SiO₂/Ge(001), O atom (bonded to 2 Si at 1.62 Å with an angle of 127°; 5.0 Å into the amorphous SiO2 from the interface) in a stack; PBEsol ΔSCF on HSE06 geometries (remark: atoms' shifts narrowly missed their lab check; one small model of the interface); core-level O 1s binding-energy shift (relative to the mean line inside the amorphous SiO2): -0.05 eV; initial-state part of the O 1s shift (relative to the mean line inside the amorphous SiO2): 0.00 eV; final-state (screening) part of the O 1s shift (relative to the mean line inside the amorphous SiO2): -0.05 eV
the gas-phase ion-pair formation e⁻ + In(NHMe)3 → In(NHMe)2⁻ + NHMe⁺ (rearranged) + e⁻; PBE0-D3(BJ)//ωB97X-D3(BJ) (remark: not checked against measurements); thermochemical threshold energy at 0 K: 6.80 eV
Hdmap adsorbed on Ni/Si-terminated NiSi(111), Hdmap: 1-dimethylamino-2-propanol; RPBE//rev-vdW-DF2 (remark: the same calculation in rev-vdW-DF2 missed its lab check); adsorption energy (negative if bound): -0.03 eV; formation energy (against CH4(g), H2O(g), NH3(g) and H2(g)): 5.61 eV
fivefold site of GaF₃(011̄2), reaction Ga(NH3)* + 3 F* → Ga vacancy + GaF3(NH3)(g) at a top Ga atom (originally bonded to 5 F), 2.01 nm² cell; ωB97M-V//r2SCAN+rVV10 (remark: not checked against measurements); desorption energy of the etch product: 5.34 eV
amorphous SiO2 with 4.1 OH per nm², band of the Si-H stretch of SiH bonded to two Cl and O (one mode per cell) at the reacting site after the step O-H* + SiHCl3 → O-SiHCl2* + HCl, 1.5 nm² cell; r2SCAN+rVV10 (remark: such values missed their lab check in r2SCAN+rVV10; one small patch, and a learned potential made the glass; the product may have lower forms); harmonic wavenumber: 2324 cm-1; anharmonic wavenumber (Morse estimate): 2248 cm-1; harmonic wavenumber with D in place of H: 1673 cm-1
amorphous In-Ga-Zn oxide (In:Ga:Zn = 1:1:4), Zn atom (bonded to 4 O; 2.93 Å from the defect) at an O vacancy holding one H (charge +1; as H on metal; the missing O was bonded to 4 Zn; nearest metals Zn at 1.9 Å, Zn at 2.1 Å, Zn at 2.4 Å, Zn at 2.8 Å and Zn at 2.9 Å); LAK on r2SCAN geometries (remark: such values missed their lab check; a learned potential made the glass); quadrupole coupling C_Q of ⁶⁷Zn: 27.4 MHz
bare Ru(0001), band of the symmetric C-H stretch of CH3 bonded to C (one mode per cell) at the reacting site after the step EtSH → SEt* + H* (EtSH dissociates at a bond to H), 1.0 nm² cell; rev-vdW-DF2 (remark: such values missed their lab check in r2SCAN+rVV10; the product may have lower forms); harmonic wavenumber: 2933 cm-1
wet-etch step in which aqueous HF₂⁻ breaks the Ge-H bond of SiGe (modeled as the cluster Ge(SiH₃)F₂-H), 3 further explicit waters, etchant at 1 mol/L, associative path; LC-ωPBE-D3(BJ)/SMD//B3LYP-D4 (remark: this method missed its lab check; ωB97M-V's barriers for Ge and SiGe are far above those from measured etch rates); Gibbs energy barrier at 25 °C (largest rise from the reactants or any minimum reached first): 115.3 kJ/mol; log10 of the Eyring rate per bond in s⁻¹ (25 °C, 1 mol/L of etchant): -7.4
gas-phase negative ion formation via e⁻ + MnH(CO)₅ → Mn(CO)₅⁻ + H; PBE0-D3(BJ)//ωB97X-D3(BJ) (remark: not checked against measurements; the double hybrid and the other functionals disagree); thermochemical threshold energy at 0 K: 0.16 eV
an O vacancy near the interface of amorphous Al2O3 on amorphous In3GaZn2O8, 1.2 Å into the amorphous Al2O3 from interface 1, at a site bonded to 3 Al; DFT-HSE06 (remark: one site in one model; one charge is only metastable; not converged with the cell's size; a lower structure may be missing; this method missed its lab check); transition level above valence band of amorphous Al2O3 (+2/0): 4.06 eV; transition level below conduction band of amorphous Al2O3 (+2/0): 1.37 eV
the gas-phase ion-pair formation e⁻ + AlCl2(StBu) → AlCl(StBu)⁺ (rearranged) + Cl⁻ + e⁻; B2GP-PLYP-D3(BJ)//ωB97X-D3(BJ) (remark: not checked against measurements); thermochemical threshold energy at 0 K: 8.07 eV
ZrO₂ (T phase, P42/nmc symmetry), clamped to the polar phase's (101) plane at -1% biaxial strain, in its own lowest orientation; r2SCAN+rVV10 (remark: not checked against measurements); mean optical permittivity: 5.10
H₂O(ads) on RuAl(100) with Al termination; rev-vdW-DF2; zero-point energy change on adsorption: 0.08 eV; net Bader charge on the adsorbate: -0.13 e; work function change on adsorption (one adsorbate per 1.07 nm²): -0.35 eV; highest harmonic wavenumber of the adsorbate: 3537 cm-1
wurtzite ZnO with Li on 16.7% of the cation sites and B on 16.7% of the cation sites, stress-free, one quasi-random Zn32Li8B8O48 cell, lowest unconstrained path found for polarization reversal in 48 formula units; DFT (LDA) (remark: not checked against measurements); switching barrier: 69.9 meV per formula unit
NiSi2, (110) surface, fluorite structure, unreconstructed, terrace ending in a whole Si-Ni-Si layer, vicinal to (111), lowest-energy edge termination in PBEsol at midway chemical potentials, whose least coordinated atom is Ni with 6 neighbours, stoichiometric; RPBE on rescaled PBEsol geometries (remark: not checked against measurements); surface energy: 0.95 J/m2
gaseous GaH(AsH3), name: (arsine)hydridogallium; PBE0-D3(BJ)//ωB97X-D3(BJ) (remark: not checked against measurements); vertical ionization energy: 7.71 eV; adiabatic ionization energy: 7.31 eV; vertical electron affinity: 0.20 eV; adiabatic electron affinity: 0.34 eV; anion vertical detachment energy: 0.41 eV